When the reaction Ti(CH3)2Cp2* → Ti(CH3)Cp2* + CH3* on Si-terminated C54-TiSi2(111) precovered with 17.6 Ti per nm² (1.82 nm² cell) is calculated with r2SCAN+rVV10//rev-vdW-DF2 (remark: the same calculation in rev-vdW-DF2 missed its lab check on clean surfaces' barriers; the program warned about an electronic state; a lower path, on which other bonds change too, may exist; only an estimate, as no saddle converged), the apparent activation energy relative to the gas-phase reactant is -2.60 eV.

When RhCl3* → RhCl2* + Cl* on Rh-precovered Al/Rh-terminated RhAl(110) (15.8 Rh/nm²) (simulation cell of 1.01 nm² in the surface plane) is calculated with rev-vdW-DF2 (remark: the surface itself rearranges), the r(Rh···Cl) of the scissile bond in the transition structure is 3.26 angstrom, the magnitude of the TS imaginary frequency with the slab atoms held fixed is 45 cm⁻¹, the net adsorbate charge at the transition state from Bader analysis is -0.81 e and the zero-point vibrational energy correction to the forward reaction barrier is -0.01 eV.

We ran r2SCAN molecular dynamics on one impact of a neutral 50 eV Ar atom on Si(100)-2×1 fully covered by H-Si-Si-H dimers (incident at 75° from the normal, on a line that passes 1.98 Å from H 1.4 Å above the top and 1.01 Å from H 1.4 Å above the top, slab at 0 K) (remark: not checked against measurements; a longer run might end differently; one trajectory, not a mean) and found that its N_broken, slab bonds still broken between remaining atoms after relaxing is 2 and its newly formed bond count in the slab among the atoms that remain, after relaxation is 1.

When an O atom (bonded to 3 In and 1 Zn; 2.78 Å from the defect) at interstitial H (charge -1; as a hydroxyl; nearest metals In at 2.4 Å, In at 2.6 Å, Zn at 2.6 Å, Zn at 2.8 Å and Ga at 2.9 Å) in a-InGaZnO4 model prepared by cooling at 270 K/ps is calculated with DFT (r2SCAN) (remark: such values missed their lab check; a learned potential made the glass; it may ionize in a larger cell; metals trap two of the electrons, and in HSE06 such forms are almost never as stable as charge +1; includes a lasting rearrangement of the glass), the ¹⁷O quadrupole coupling C_Q (eQV_zz/h) is 3.77 MHz and the η_Q is 0.34.

When the transition state of the gas-phase protolysis Ni(CH2CHCH2)Cp + CH3SH → Ni(CH2CHCH2)(CH3S) + CpH (singlet reaction channel) is calculated with ωB97X-D3(BJ), the magnitude of the imaginary wavenumber is 841 cm⁻¹ and the Hirshfeld charge of the first reactant fragment is 0.01 e.

When a surface Mo atom (bonded to 2 O and 10 Mo, and to O of the adsorbate; 1.1 Å below the adsorbate-free surface's top heavy atom) beside reacted BuPO3H2 (split into C4H10O3P (on Mo) and H (on O)) on Mo(110) with half a monolayer of O adsorbed at three-fold hollows in a (2×1) pattern (adsorbed at a surface density of 0.55 × 10¹⁴ per cm²) is calculated with r2SCAN on r2SCAN+rVV10 geometries (remark: other products may be lower), the Q_Bader of Mo (ground state) is 0.79 e and the Bader charge of Mo with the core hole (hole charge included) is 0.33 e.

We ran DFT (PBEsol) on Hf randomly substituted for Ru in ruthenium (P6_3/mmc) (c = 12.0/100 per lattice site) and found that its minimum Hf–Hf nearest-neighbor distance is 2.79 angstrom, its closest Hf···Ru contact is 2.56 angstrom and its minimum Ru–Ru nearest-neighbor distance is 2.53 angstrom.

We ran rev-vdW-DF2 on the band of the C-C stretch of CH bonded to two C and Hf (the lower in wavenumber of 2 such; one mode per cell) at the reacting site after the step N-H* + HfCp(NMe2)3 → N-Hf(C5H5)(NMe2)2* + HNMe2 on NH2/NH-terminated β-Si3N4(0001) (6.0 NH2 nm⁻², 6.0 NH nm⁻²) (lateral cell size 1.5 nm²) (remark: not checked against measurements; the product may have lower forms) and found that its infrared band strength per cell for out-of-plane polarisation is 0.1 km/mol.

We ran ωB97M-V//ωB97X-D3(BJ) on the gas-phase dissociation SiF3(iPr-amd)⁺ → SiF3 + iPr-amd⁺ (rearranged) (iPr-amd: N,N'-diisopropylacetamidinato) (remark: not checked against measurements) and found that its dissociation energy at 0 K is 2.14 eV.

When a loss peak (mostly the O-H stretch of hydrogen-bonded OH bonded to two Zr) in the infrared difference spectrum (after less before, reacting groups only, field normal to the surface, 20 cm-1 line width) of the step O-H* + SiMe3(NMe2) → O-SiMe3* + HNMe2 on hydroxylated monoclinic ZrO2(001), with 7.5 bridging OH per nm² (1.1 nm² cell) is calculated with r2SCAN+rVV10 (remark: not checked against measurements; the product may have lower forms), the I_IR lost per cell (one line of equal height) is 14 km/mol.

When the first transition state in the aqueous cleavage of the In-O bond of In(OH)2(H2O)-OSn(OH)3 (a cluster model of an oxide of In, Ga, Zn or Sn, such as IGZO or ITO) by HF with H3O⁺ (3 further explicit waters, etchant at 1 mol/L, its parts already together, a path on which the metal first binds the new group; at this point: In-F forms) is calculated with ωB97M-V/SMD//B3LYP-D4, the Wiberg index for the partially formed In-F bond is 0.18.

When an O(i)-Ge(La) pair in hexagonal lanthanum oxide (P-3m1) (charge +2, spin 1/2, about C1 symmetry, nucleus: La with 7 O at 2.31 to 2.72 Å, 3.64 Å from the atom with the most spin) is calculated with PBEsol on HSE06 geometries, the Voronoi spin population of the atom is 0.007 electrons.